compound  case  method  remark  result
polar orthorhombic ZrO2 with Ce substituting for 6.25% of the cations  zero stress, single Zr30Ce2O64 SQS, lowest-energy unconstrained switching path found, 32 f.u. reversed  r²SCAN+rVV10  not checked against measurements  switching barrier 31.3 meV per formula unit
(Mg, Ta)-codoped w-AlN with Mg on 25% and Ta on 12.5% of cation sites  (0001) film with εxx = εyy = 0% in the film plane, one Al30Mg12Ta6N48 SQS supercell, all dipoles reversed together via the layered hexagonal structure  r²SCAN+rVV10  not checked against measurements  switching barrier 225.8 meV per formula unit; energy of the reversed state relative to the start, with the dopants left in place -0.5 meV per formula unit; spontaneous polarization (half the charge switched along c) 122.3 μC/cm²